First-principles data

We ran LDA on a (110)-oriented TiO2/SiO2 superlattice in the rutile structure (3 and 1 cation planes in turn, stress-free, space group Pmmm, the ideal rutile cell's axes a ≤ b, single domain at 0 K and fixed strain) (remark: the same calculation in r2SCAN+rVV10 missed its lab check; functionals give different space groups; undoped rutile TiO2 comes out much too soft) and found that its secant permittivity along the layer normal between ±1 MV/cm is 41.7, its P(1 MV/cm) − P(0) normal to the layers is 3.61 μC cm⁻² and its capacitive energy density with an electric field of 1 MV/cm across the layers is 1.80 J/cm³. We ran GGA-PBEsol on Ba-substituted perovskite SrTiO3 (3 Ba on Sr sites per 4 formula units) (lowest arrangement found, (001) film at -3% biaxial strain, space group P4mm, pseudocubic axes a ≤ b, single domain at 0 K and fixed strain) (remark: the same calculation in r2SCAN+rVV10 missed its lab check; for one orientation of the dopants; the cell is polar, so this may be a frozen ferroelectric's response; omits the quantum motion that keeps real SrTiO3 non-polar) and found that its out-of-plane dielectric constant between fields of ±1 MV/cm is 22.6, its out-of-plane ΔP at 1 MV/cm (stiffer polarity) is 1.88 μC cm⁻² and its volumetric energy storage density (ESD) at 1 MV/cm across the film thickness in the stiffer bias polarity is 0.93 J/cm³. We ran r2SCAN+rVV10 with PBEsol's Born charges and ε∞ on rutile TiO2 with 1 Ti replaced by In and 1 by P in a supercell of 8 formula units (lowest arrangement found, stress-free, space group Cm, the ideal rutile cell's axes a ≤ b, single domain at 0 K and fixed strain) (remark: this method missed its lab check; the field probably drives it into or near another form; the cell is polar, so this may be a frozen ferroelectric's response; undoped rutile TiO2 comes out much too soft) and found that its differential permittivity along b averaged over fields from −1 to +1 MV/cm is 138, its ΔPb at 1 MV/cm (stiffer polarity) is 7.69 μC cm⁻², its dielectric energy density at 1 MV/cm applied in the less easily polarised sense of the b axis is 3.63 J/cm³, its P_ind along b at 1 MV/cm (softer field polarity) is 16.61 μC cm⁻² and its charged energy density for a b-axis field of 1 MV/cm with the dielectrically softer polarity is 9.16 J/cm³. When anatase TiO2 with 1 Ti replaced by Zr in a supercell of 8 formula units ((001) film at -2% biaxial strain, space group P1, the ideal anatase cell's axes a ≤ b, single domain at 0 K and fixed strain) is calculated with r2SCAN+rVV10 with PBEsol's Born charges and ε∞ (remark: this method missed its lab check), the out-of-plane dielectric constant between fields of ±1 MV/cm is 25.8, the out-of-plane ΔP at 1 MV/cm (stiffer polarity) is 2.20 μC cm⁻² and the volumetric energy storage density (ESD) at 1 MV/cm across the film thickness in the stiffer bias polarity is 1.09 J/cm³. We ran LDA on perovskite SrTiO3 with 1 Al for Ti and 1 F for O in 8 formula units (lowest arrangement found, stress-free, space group P1, pseudocubic axes a ≤ b ≤ c, single domain at 0 K and fixed strain) (remark: the same calculation in r2SCAN+rVV10 missed its lab check; the cell is polar, so this may be a frozen ferroelectric's response; omits the quantum motion that keeps real SrTiO3 non-polar) and found that its effective dielectric constant along the a axis over a ±1 MV/cm field range is 114, its dielectric polarisation induced along a by a 1 MV cm⁻¹ field in the lower-permittivity sense is 9.64 μC cm⁻², its capacitive energy density at an a-axis electric field of 1 MV/cm with the stiffer polarity is 4.29 J/cm³, its field-induced polarization along a at 1 MV/cm (softer sense) is 10.44 μC cm⁻² and its energy stored per unit volume at 1 MV/cm along a, in the more easily polarised sense is 4.64 J/cm³. We ran LDA on TiO2 (rutile phase, 8-f.u. supercell, 1 Ti replaced with Sn) ((001) film at +2% biaxial strain, space group P-1, the ideal rutile cell's axes a ≤ b, single domain at 0 K and fixed strain) (remark: the same calculation in r2SCAN+rVV10 missed its lab check; functionals disagree on whether it's polar; undoped rutile TiO2 comes out much too soft) and found that its out-of-plane dielectric constant between fields of ±1 MV/cm is 165, its out-of-plane induced polarization at 1 MV/cm is 14.54 μC cm⁻² and its stored energy density U (E = 1 MV/cm, out of plane) is 6.73 J/cm³. When perovskite SrTiO3 ((110) film at -0.5% biaxial strain, space group P1, pseudocubic axes a ≤ b, single domain at 0 K and fixed strain) is calculated with GGA-PBEsol (remark: the same calculation in r2SCAN+rVV10 missed its lab check; functionals disagree on whether it's polar; seems to include a switch that may be irreversible; the cell is polar, so this may be a frozen ferroelectric's response; its symmetry isn't settled; omits the quantum motion that keeps real SrTiO3 non-polar), the out-of-plane dielectric constant between fields of ±1 MV/cm is 314, the out-of-plane ΔP at 1 MV/cm (stiffer polarity) is 25.50 μC cm⁻² and the volumetric energy storage density (ESD) at 1 MV/cm across the film thickness in the stiffer bias polarity is 5.84 J/cm³. When rutile-structured TiO2 with W-for-Ti and N-for-O substitutions (1 and 2, respectively, per 8-f.u. supercell) (lowest arrangement found, stress-free, space group Cm, the ideal rutile cell's axes a ≤ b, single domain at 0 K and fixed strain) is calculated with GGA-PBEsol (remark: the same calculation in r2SCAN+rVV10 missed its lab check; the cell is polar, so this may be a frozen ferroelectric's response; undoped rutile TiO2 comes out much too soft), the dielectric constant along c between fields of ±1 MV/cm is 229, the polarization change ΔP from 0 to 1 MV/cm along the stiffer of the ±c directions is 17.03 μC cm⁻², the stored energy density U for a 1 MV/cm field in the less polarizable sense of the c axis is 6.57 J/cm³, the electric polarisation induced by a 1 MV/cm field in the more polarisable sense of the c axis is 23.30 μC cm⁻² and the Wst at 1 MV/cm (field along the softer of ±c) is 11.89 J/cm³. When a (110)-oriented TiO2/HfO2 superlattice in the rutile structure (1 and 1 cation planes in turn, stress-free, space group Pm, the ideal rutile cell's axes a ≤ b, single domain at 0 K and fixed strain) is calculated with r2SCAN+rVV10 with PBEsol's Born charges and ε∞ (remark: this method missed its lab check; the cell is polar, so this may be a frozen ferroelectric's response; undoped rutile TiO2 comes out much too soft), the secant permittivity along the layer normal between ±1 MV/cm is 41.9, the P(1 MV/cm) − P(0) normal to the layers is 3.62 μC cm⁻² and the capacitive energy density with an electric field of 1 MV/cm across the layers is 1.81 J/cm³. We ran LDA on Ruddlesden-Popper Sr2TiO4 ((001) film clamped to the lattice of LaNiO3, space group I4/mmm, the ideal Ruddlesden-Popper cell's axes a ≤ b, single domain at 0 K and fixed strain) (remark: the same calculation in r2SCAN+rVV10 missed its lab check) and found that its out-of-plane dielectric constant between fields of ±1 MV/cm is 21.5, its out-of-plane induced polarization at 1 MV/cm is 1.82 μC cm⁻² and its stored energy density U (E = 1 MV/cm, out of plane) is 0.91 J/cm³. When a (001) superlattice of rock-salt SrO and BaO (2 and 2 cation planes in turn, stress-free, space group P4/nmm, pseudocubic axes a ≤ b, single domain at 0 K and fixed strain) is calculated with GGA-PBEsol (remark: not checked against measurements), the secant permittivity along the layer normal between ±1 MV/cm is 35.7, the P(1 MV/cm) − P(0) normal to the layers is 3.07 μC cm⁻² and the capacitive energy density with an electric field of 1 MV/cm across the layers is 1.53 J/cm³. When perovskite PbTiO3 ((001) film at +1% biaxial strain, space group Amm2, pseudocubic axes a ≤ b, single domain at 0 K and fixed strain) is calculated with LDA (remark: the same calculation in r2SCAN+rVV10 missed its lab check; the cell is polar, so this may be a frozen ferroelectric's response), the out-of-plane dielectric constant between fields of ±1 MV/cm is 233, the out-of-plane induced polarization at 1 MV/cm is 20.54 μC cm⁻² and the stored energy density U (E = 1 MV/cm, out of plane) is 9.60 J/cm³. When rutile TiO2 ((100) film at -2% biaxial strain, space group Pnnm, the ideal rutile cell's axes, single domain at 0 K and fixed strain) is calculated with LDA (remark: the same calculation in r2SCAN+rVV10 missed its lab check; undoped rutile TiO2 comes out much too soft), the out-of-plane dielectric constant between fields of ±1 MV/cm is 160, the out-of-plane induced polarization at 1 MV/cm is 14.04 μC cm⁻² and the stored energy density U (E = 1 MV/cm, out of plane) is 6.62 J/cm³. We ran LDA on perovskite-structured CaHfO3 ((001) film at +3% biaxial strain, space group P21/m, pseudocubic axes a ≤ b, single domain at 0 K and fixed strain) (remark: not checked against measurements) and found that its out-of-plane dielectric constant between fields of ±1 MV/cm is 21.7, its out-of-plane induced polarization at 1 MV/cm is 1.84 μC cm⁻² and its stored energy density U (E = 1 MV/cm, out of plane) is 0.92 J/cm³. We ran GGA-PBEsol on anatase TiO2 with 1 Mg for Ti and 2 F for O in 16 formula units (lowest arrangement found, stress-free, space group C2, the ideal anatase cell's axes a ≤ b, single domain at 0 K and fixed strain) (remark: the same calculation in r2SCAN+rVV10 missed its lab check) and found that its differential permittivity along b averaged over fields from −1 to +1 MV/cm is 62.7, its ΔPb at 1 MV/cm (stiffer polarity) is 5.42 μC cm⁻², its dielectric energy density at 1 MV/cm applied in the less easily polarised sense of the b axis is 2.67 J/cm³, its P_ind along b at 1 MV/cm (softer field polarity) is 5.50 μC cm⁻² and its charged energy density for a b-axis field of 1 MV/cm with the dielectrically softer polarity is 2.70 J/cm³. We ran GGA-PBEsol on rutile TiO2 with 2 Al for Ti and 1 O vacancy in 8 formula units (lowest arrangement found, (101) film strained 50% of the way to the lattice of SnO2, space group P1, the ideal rutile cell's axes, single domain at 0 K and fixed strain) (remark: the same calculation in r2SCAN+rVV10 missed its lab check; the cell is polar, so this may be a frozen ferroelectric's response; undoped rutile TiO2 comes out much too soft) and found that its out-of-plane dielectric constant between fields of ±1 MV/cm is 75.5, its out-of-plane ΔP at 1 MV/cm (stiffer polarity) is 6.20 μC cm⁻² and its volumetric energy storage density (ESD) at 1 MV/cm across the film thickness in the stiffer bias polarity is 2.99 J/cm³.